Within r²SCAN+rVV10, a (101) slab of tetragonal ZrSnBi [P4/nmm] (Bi-terminated, with Sn beneath) is found to have a direction-averaged surface stress (tensile positive) of 1.4 N/m.
Within r²SCAN+rVV10, a (011) slab of orthorhombic KU<sub>2</sub>Se<sub>6</sub> [Immm] (terminated by half a layer of K, with Se beneath) is found to have a direction-averaged surface stress (tensile positive) of 0.8 N/m.
Within DFT (r2SCAN), the (100) surface of CaFeO3 [Pnma] (ending in 2 O over Ca) is found to have a direction-averaged surface stress (tensile positive) of 1.1 N/m.
A (001) slab of monoclinic Sr<sub>2</sub>Bi<sub>2</sub>O<sub>5</sub> [P2<sub>1</sub>/m] (Bi-terminated, with 2 O beneath) was studied in DFT (r2SCAN), where its direction-averaged surface stress (tensile positive) equals -0.1 N/m.
A (010) slab of orthorhombic Ga<sub>2</sub>SnSe<sub>4</sub> [Cccm] (terminated by half a layer of Sn, with Se beneath) was studied in r²SCAN+rVV10, where its direction-averaged surface stress (tensile positive) equals 0.0 N/m.
A (10-1) slab of monoclinic Ba<sub>2</sub>Cu<sub>2</sub>ThS<sub>5</sub> [C2/m] (terminated by half a layer of Cu, with S and S beneath) was studied in DFT (r2SCAN), where its direction-averaged surface stress (tensile positive) equals 0.3 N/m.
Within r²SCAN+rVV10, a (01-18) slab of rhombohedral Sn<sub>3</sub>Se<sub>4</sub> [R-3m] (terminated by half a layer of SnSe<sub>2</sub>, with Se beneath) is found to have a direction-averaged surface stress (tensile positive) of 0.7 N/m.
Within DFT (r2SCAN), the (102) surface of Ba2TmCu3O6 [P4/mmm] (ending in half a plane of Tm over O) (remark: 4f levels left out) is found to have a direction-averaged surface stress (tensile positive) of 0.2 N/m.